Calculations on GeSiC [P1] with r2SCAN+rVV10+SOC yield a density of states within about 0.4 eV of the Fermi level of 0.138 states/eV per atom.
With DFT-PBEsol, we obtain for Se substituting for S in a sheet of HfS2 (1 in 24) a calculated widest gap near the Fermi level of 1.042 eV and a calculated gap between filled and empty levels of 1.042 eV.
With r2SCAN+SOC, we obtain for the (010) surface of LaPdZn2Si [Imm2] (8.6 Å film) (remark: doubtful) a density of states within about 0.2 eV of the Fermi level of 0.491 states/eV per atom.
Calculations on SrYAgSSe2 [Cmcm] with PET-OMat-S (machine-learned potential) yield a formation energy of -1.56 eV per atom.
With DFT-r2SCAN, we obtain for a neutral C-site vacancy (site 2 of 3) in TaNb4C5 [R-3m] (40-atom cell) a density of states within about 0.4 eV of the Fermi level of 0.358 states/eV per atom.
With DFT-PBEsol, we obtain for P substituting for Se (next to 2 Cu and 2 Rh) in Cu2RhSe4 [P2/m] (1 in 16) a density of states within about 0.4 eV of the Fermi level of 0.381 states/eV per atom.
With DFT-HSE06, we obtain for Al-site Hg (next to 2 As and 2 P) in Ga4Al3P3As4 [Cm] (1 in 6) a calculated widest gap near the Fermi level of 1.648 eV and a calculated gap between filled and empty levels of 0.000 eV.
Calculations on NiGaSnSiO6 [R3] with PET-OMat-S (machine-learned potential) yield a volume of 10.3 Å³ per atom.
With Stillinger-Weber (force field), we obtain for the (010) surface of Hg3S2Te [Cc] (19.4 Å film) a surface energy of 0.54 J/m².
With DFT-HSE06, we obtain for Hg-site Au in HgS [P42/mnm] (1 in 16) a calculated widest gap near the Fermi level of 0.236 eV and a calculated gap between filled and empty levels of 0.000 eV. When undoped HgS (α (trigonal)) is measured, the band gap is 2.0 eV.
With DFT-PBEsol, we obtain for Y8BiTe4Se3 [R-3m] a density of states within about 0.4 eV of the Fermi level of 0.463 states/eV per atom.
With DFT-r2SCAN, we obtain for Mn2NiPd9Ga2 [Cmmm] (middle pair) (remark: doubtful) a net spin moment of the cell of 20.29 μB and an interaction energy of the pair (negative for attraction) of -0.239 eV.
With r2SCAN+SOC, we obtain for Zr substituting for Mo in MoP [P3m1] (1 in 18) a density of states within about 0.4 eV of the Fermi level of 0.412 states/eV per atom.
With DFT-PBEsol, we obtain for a (100) slab of ZrNiSi [Imm2] (7.8 Å film) a surface energy of 2.45 J/m².
Calculations on a (001) slab of Cs4RuO4 [I4/m] (8.8 Å film) with DFT-PBEsol (remark: not the ground state) yield a magnetic moment of 0.22 μB per atom.
Calculations on a (0001) slab of Sc4Co2Cu [R-3m] (14.1 Å film) with DFT-r2SCAN yield a mean distance to the nearest neighbour of 2.656 Å, a distance between the film's outermost nuclei of 12.57 Å and a shortest distance between two atoms of 2.635 Å.